DFT results

Task: estimate the r²SCAN on r²SCAN+rVV10 geometries result for Sn in place of Zn at the 180° domain wall on (21-30) in wurtzite ZnO (an IDB* with a kink every 2½ cells, whose step moves those kinks, charge +2, one defect per 89 Å² of wall) (remark: not checked against measurements; uncorrected for its images' field, which can attract the wall).
Answer: activation energy of the single wall step that crosses the defect, taken in the easier direction 0.138 eV, energy barrier for the domain wall to step through the defect in the harder direction 0.142 eV, overall barrier to wall passage through the defect, lower-barrier direction 0.780 eV and Ea for domain-wall motion past the defect (overall, hard direction) 0.791 eV